Simulation summary

Calculations on LiBS2 (R3m, #160) with DFT (PBE) yield a volume of 15.3 Å³/atom.